DFT results

With r2SCAN+rVV10, we obtain for the reaction O-H* + O-Ti(OMe)3* → (O)2Ti(OMe)2* + MeOH (later ligand exchange; following O-H* + Ti(OMe)4 → O-Ti(OMe)3* + MeOH; the grafted Ti is bonded to one O and one OH of the surface) on hydroxylated anatase TiO2(001) with 4.7 terminal OH/nm² (surface supercell of 1.28 nm²) (remark: may be largely strain; other bonds change too) a new Ti-O bond length in the product of 1.89 angstrom.